r²SCAN predicts that SrAs2P [C2/m] has a bulk elastic modulus of 46 GPa.
r²SCAN predicts that Mn2Co4GaGe [R-3m] has a bulk elastic modulus of 203 GPa.